Formula	Case	Functional	Remark	Result
initially bare monoclinic HfO2(-111), after replacing 10.7 O per nm² by 2 F each	reaction O(surface) + F2(g) → 2 F(surface) + 1/2 O2(g), 1.31 nm² cell	rev-vdW-DF2//r2SCAN+rVV10	not checked against measurements; a rebuilt layer, which a real surface needn't reach	mean differential reaction energy over the range from zero to this coverage -4.44 eV
silicon (100)-(2×1) with a single hydrogen on each dimer atom, after 1.7 H per nm² are replaced by bromine	reaction H(surface) + HBr(g) → Br(surface) + H2(g), surface area of 1.18 nm² per cell	RPBE//r2SCAN+rVV10	r2SCAN+rVV10 missed its lab check on metals	mean differential reaction energy over the range from zero to this coverage -0.69 eV; incremental reaction energy, averaged from 0.8 per nm² up to this coverage -0.69 eV
clean Cu(111) surface after uptake of 9.1 I atoms/nm²	reaction I(g) → I(surface), surface area of 0.66 nm² per cell	r2SCAN+rVV10	this method missed its lab check; a rebuilt layer, which a real surface needn't reach	mean differential reaction energy over the range from zero to this coverage -2.38 eV